Calculated properties

With r2SCAN meta-GGA, we obtain for hexagonal RbRu2O6 (P63/mcm, #193) an E_form of -1.19 eV/atom.
With r2SCAN meta-GGA, we obtain for cubic TcIr3 (Pm-3m, #221) a net magnetic moment μ of 0.00 Bohr magnetons per atom.
Calculations on tetragonal RbPd2Ge2 (I4/mmm, #139) with r2SCAN+rVV10 yield an area-averaged γ of the equilibrium crystal shape (ECS) of 0.67 J m⁻², a Wulff area ratio A_{hkl}/A_total for the dominant form of 30 %, a flatness of the minimum-surface-energy crystal shape of 1.67, an elongation of the equilibrium crystal habit of 1, a Wulff shape sphericity Ψ of 0.91 and a 5 nm particle formation energy of -0.215 eV/atom.
With DFT (PBEsol), we obtain for tetragonal ScTi2Ru4Bi (I4/mmm, #139) a bulk modulus B of 206 GPa.
With r2SCAN meta-GGA, we obtain for orthorhombic titanium diarsenide (TiAs2) (Pnma, #62) an E_form of -0.69 eV/atom.
Calculations on hexagonal NaLu2Se3 (P63/mmc, #194) with r2SCAN meta-GGA yield a ρ of 7.08 g/cc, a decomposition energy ΔEd (compound minus competing phases) of 28 meV per atom, a cohesive energy Ec of 4.75 eV/atom and an electronic density of states at the Fermi level N(EF) of 0.21 per eV per atom.
Calculations on the (103) surface of ZrCuSiAs-type LaZnAsO (P4/nmm) with r2SCAN meta-GGA (remark: may be polar) yield an E_surf of 0.88 J m⁻².
Calculations on MgMn3Mo4O16 (P2) with r2SCAN+U yield an E_form of -2.15 eV/atom.
Calculations on Pd5Hg (C2/m) with DFT-LDA yield a bulk modulus B of 205 GPa.
Calculations on monoclinic CoBi3 (P21/c, #14) with r2SCAN+rVV10 yield a largest atomic magnetic moment of 0.61 μB, a saturation magnetisation μ_0M_s of 0.00 T, a Fermi-level spin polarization magnitude of 0.00 % and an energy advantage of parallel spin alignment over the best alternative arrangement of -5 meV per magnetic atom.
Calculations on orthorhombic ZrCoSi (Pnma, #62) with r2SCAN meta-GGA (remark: the magnetic order is undecided) yield a largest atomic magnetic moment of 0.84 μB, a saturation magnetisation μ_0M_s of 0.21 T, a Fermi-level spin polarization magnitude of 15 % and an energy advantage of parallel spin alignment over the best alternative arrangement of 1 meV per magnetic atom.
With r2SCANh, we obtain for triclinic Cu4Mg8Al3SiSe16 (P1, #1) a computed bandgap of 1.84 eV.
Calculations on Ta3Os (P4/nmm) with r2SCAN meta-GGA yield a V/N of 16.9 A^3/atom.
With r2SCAN meta-GGA, we obtain for Ca2SiO4 (Pna21) an E_form of -3.31 eV/atom. When Ca2SiO4 (β, P21/c) is measured, the formation enthalpy is -551.5 kcal/mol (298 K).
With r2SCAN meta-GGA, we obtain for monoclinic Al4SiO8 (C2/m, #12) a net magnetic moment μ of 0.00 Bohr magnetons per atom.
Calculations on D022 HfGa3 with r2SCAN meta-GGA yield a bulk modulus B of 114 GPa.
With HSE06 hybrid DFT, we obtain for triclinic Gd3Lu4ScH8O8 (P1, #1) a computed minimum direct energy gap of 4.76 eV and a computed band gap including spin-orbit coupling of 4.56 eV.
With r2SCAN meta-GGA, we obtain for the (10-10) surface of KWO3 (P63/mmc) an E_surf of 0.63 J m⁻².
Calculations on Ba32Ga12O (P1) with r2SCAN meta-GGA yield a ρ of 4.51 g/cc, a decomposition energy ΔEd (compound minus competing phases) of 15 meV per atom, a cohesive energy Ec of 2.65 eV/atom and an electronic density of states at the Fermi level N(EF) of 0.55 per eV per atom.
With r2SCAN+U, we obtain for triclinic HfV9O25 (P-1, #2) an E_form of -2.35 eV/atom.
Calculations on orthorhombic Na2AgAs (Pnma, #62) with r2SCAN+rVV10 yield a net magnetic moment μ of 0.00 Bohr magnetons per atom.
Calculations on a (31-1) slab of monoclinic aluminum titanate (Al2TiO5) (Cc, #9) with r2SCAN meta-GGA yield an E_surf of 1.58 J m⁻².
Calculations on orthorhombic Na4Ge2Se (Imma, #74) (non-spin-polarized) with r2SCAN meta-GGA yield a V/N of 24.9 A^3/atom.
Calculations on monoclinic KNaCaLu4O8 (P21/m, #11) with r2SCAN meta-GGA yield a net magnetic moment μ of 0.00 Bohr magnetons per atom.
With r2SCAN meta-GGA, we obtain for monoclinic Ca5Ti2N6 (C2/m, #12) an elastic shear modulus of 47 GPa and a Young's modulus E of 119 GPa.
With r2SCAN meta-GGA, we obtain for rhombohedral Hf4C3N (R-3m, #166) a V/N of 12.3 A^3/atom.
With HSE06 hybrid DFT, we obtain for B4As3P (P-43m) a V/N of 13.1 A^3/atom.
With RPBE, we obtain for a (210) slab of orthorhombic WCoB (Pnma, #62) (remark: on (210), next to Co and W) a RPBE energy barrier for dissociative chemisorption of N2(g) of 0.91 eV.
Calculations on a (10-12) slab of trigonal Li2Rh3Sn (P-3m1, #164) with r2SCAN+rVV10 yield an E_vac − EF of 3.95 eV.
With r2SCAN meta-GGA, we obtain for cubic TlSc3O6 (Ia-3, #206) an elastic shear modulus of 64 GPa and a Young's modulus E of 170 GPa.
Calculations on orthorhombic sodium peroxide (Na2O2) (Cmce, #64) with DFT (PBEsol) yield an elastic shear modulus of 26 GPa and a Young's modulus E of 66 GPa.
With r2SCAN meta-GGA, we obtain for Ti13Nb4O4N15 (P-3m1) a net magnetic moment μ of 0.00 Bohr magnetons per atom.